Simulation summary

With DD-PBE0, we obtain for one Cl atom replacing one O atom in amorphous In-Zn oxide (In:Zn atomic ratio 1:1) (remark: a learned potential made the glass; not checked against measurements; a lower hop is often missed; one hop doesn't show how mobile it is) a spread (standard deviation) across sites of the lowest one-hop diffusion barrier of Cl, charge +1 of 0.51 eV.